First-principles data

[RPBE] grain-boundary diffusion of Zn along the (11-24)[1-100] symmetric tilt boundary of hcp Ru (remark: the same calculation in r2SCAN missed its lab check): substitutional Zn energy relative to the most stable Zn site there = 0.00 eV, energy of the Zn–vacancy complex on Ru sites above the most stable Zn configuration there = 1.30 eV, ΔE_int for Zn (interstitial or interstitialcy, relative to the most stable Zn state there) = 0.85 eV